First-principles data

Q: What does rVV10 give for a freestanding sheet of HfSn4S9Se (Cm, #8) (1-layer slab)?
A: The ionization energy is 6.28 eV.

Q: What does DFT-LDA give for ZrTiSiGe (Pm, #6)?
A: The density of states within about 0.2 eV of the Fermi energy is 0.370 states/eV per atom.